Calculated properties

Ag3FeO4 (space group C2/m) by r²SCAN+U → formation energy -0.65 eV/atom
CaCoMnO5 (space group P-1) by PBE+U → formation energy -1.94 eV/atom
CoF6PdRb2 (space group P4/mmm) by r²SCAN+U → formation energy -2.41 eV/atom
Na2O6OsTa (space group C2/m) by r²SCAN+rVV10 → formation energy -2.19 eV/atom
BLi2N3Sr2 (space group R-3m) by DFT-PBE → formation energy -0.75 eV/atom
Fe2MnP2 (space group I4/mmm) by DFT-PBE → formation energy -0.41 eV/atom
Br6CeCs2Na double perovskite by r²SCAN+rVV10 → formation energy -2.08 eV/atom
CrO4Pd (space group Imma) by DFT-r2SCAN → formation energy -1.26 eV/atom